Simulation summary

- SrRu₂IrGa₄ (R3̄m): HLE17 DOS within ~0.4 eV of EF 0.536 states/eV per atom
- LaNi₄Si (Cmmm), Zr_La, 1 out of 6: r²SCAN DOS within ~0.4 eV of EF 0.611 states/eV per atom
- Mo₃Si₄ (I4/mmm), Mo_Si⁰ (10-fold site), 35-atom supercell: DFT-LDA DOS within ~0.4 eV of EF 0.334 states/eV per atom
- Mg₃Zn₈Ga (Cm): OFR2 DOS within ~0.4 eV of EF 0.281 states/eV per atom